TlZnAsO4 (P21, No. 4) by r2SCAN -> static ε_r 12.8
InAsO3 (R3m, No. 160) by PBE0 -> static ε_r 7.1
Ca3FeSi2O8 (Pmc21, No. 26) by r2SCAN+U, with HSE06's ε∞ -> static ε_r 8.8
Ba3Al2As4 (Pnma, No. 62) by HSEsol -> static ε_r 17.8